DFT results

Al2GaInN4 (space group Cm, #8) by HSE06 hybrid DFT => calculated band gap 3.0 eV
BeMg3N2O (space group P4/mmm, #123) by DFT (PBEsol) => lowest optical phonon at the zone centre (negative if imaginary) 179.1 cm⁻¹, mean electronic relative permittivity 4.787, mean lattice thermal conductivity at 300 K 17.65 W/(m K), lattice thermal conductivity across the c axis at 300 K 20.94 W/(m K), lattice thermal conductivity along the c axis at 300 K 11.07 W/(m K), mean lattice thermal conductivity at 300 K with a single isotope of each element 18.45 W/(m K)
CaCdS3Zn (space group Cm, #8) by r2SCAN meta-GGA => lowest optical phonon at the zone centre (negative if imaginary) 53.97 cm⁻¹, mean electronic relative permittivity 4.695, long-wavelength refractive index (mean over directions) 2.167
AgGa2Rh3 (space group P2/m, #10) by SevenNet-l3i5 (machine-learned potential) => lowest optical phonon at the zone centre (negative if imaginary) 49.08 cm⁻¹
Br6Cs2Pb (space group Fm-3m, #225) by HSE06 hybrid DFT => calculated band gap 1.6 eV
GaAsS3Se (space group P1) by DFT (PBEsol) => static permittivity 11
Be3Fe (space group P4/mmm, #123) by DFT (PBEsol) (remark: not the ground state) => density of states within about 0.4 eV of the Fermi level 0.517 states/eV per atom, highest zone-centre vibration of the computed cell 600.4 cm⁻¹, largest spin moment on one atom 1.033 μB
K2O8PbSe2 (space group R-3m, #166), (11-20) biaxial strain, ε = -2.4% by DFT-LDA => calculated band gap 3.5 eV